DFT results

We ran AM05 on YScSeS (space group #8) (remark: doubtful: it includes the strain energy of another functional's geometry) and found that its ΔH_mix relative to Sc2SeS (R3m) and Y2SeS (R3m) is 18.83 meV/atom.